crystal	space group	method	remark	bulk modulus [GPa]
LuNiSiN	P4/nmm	r2SCAN	-	170
Heusler LiIrGa2	-	PBEsol	-	140
NbRh3In2	P4/mmm	HSE03	-	187
WV2C2Si	P63/mmc	PET-OMat-S (machine-learned potential)	-	219
Hf2N2S	P63/mmc	PET-OMAD-S (machine-learned potential)	-	175
LiTiPdAl	F-43m	BEEF-vdW	-	112
BeZnSi2As4	I-4	PBEsol	-	79
Ba4La2AlInO2	I4/mmm	HSE06	-	43
Zr2InAl	P4/mmm	HISS	-	107
VFe3O6	R3	PET-OMat-S (machine-learned potential)	not the ground state	179
HgZn3S3Se	R3m	B3LYP	-	59
SrCa2MgO4	Cmmm	rigid-ion Morse (force field)	-	113
Cd2ZnSeTe2	Cm	Stillinger-Weber (force field)	-	51
Sc4S	R-3m	HSE06	-	66
Sr3AlPO3	P63/mmc	PBEsol	-	48
MgPt2Al	P4/mmm	r2SCAN	-	176
Ag4Pd2GaAl	P-6m2	PBEsol	-	121
Al3As2Sb	I-4m2	PBEsol	-	65
Cr2FeCoAl8	I4/mmm	PET-OMat-S (machine-learned potential)	not the ground state	129
Zn3Si2GeP6	C2	PET-MAD-S 1.6+D3(BJ) (machine-learned potential)	-	83
Zr3GeO8	Pmmm	SevenNet-0 (machine-learned potential)	-	193
KGaO2 (potassium metagallate)	P63/mmc	LDA	-	133
CsGaTe2	C2	PET-OMAD-S (machine-learned potential)	-	8
V4GaSiN2	P-6m2	PBEsol	-	203